Computed values

Calculations on the reaction Hf* + 4 F* + Hdmae(g) → Hf vacancy + HfF3(dmae)(g) + HF(g) (dmae = 2-dimethylaminoethoxide) at a top Hf atom (originally bonded to already come out onto the surface, 6.3 Å from its site, and has 6 F) on fluorinated (-111) facet of m-HfO<sub>2</sub> carrying 18.3 F per square nanometre (in a rebuilt form of the surface, 1.31 nm² cell) with RPBE//r2SCAN+rVV10 (remark: r2SCAN+rVV10 missed its lab check on which materials etch; the surface has many rebuilt forms, and lower ones may exist; the surface is metastable, as it has a lower form) yield a ΔE<sub>rxn</sub> per atom removed (overall reaction) of 1.18 eV.